DFT results

Ni₄Si (space group I4/m, tetragonal) / r2SCAN meta-GGA / density 8.39 g/cm³ / energy relative to competing phases 58 meV/atom / cohesive energy of the solid 4.93 eV/atom / Fermi-level density of states 0.88 per eV per atom
Na₃MoO₄ (space group Pmn2₁, orthorhombic) / r2SCAN+U / density 3.07 g/cm³ / energy relative to competing phases 60 meV/atom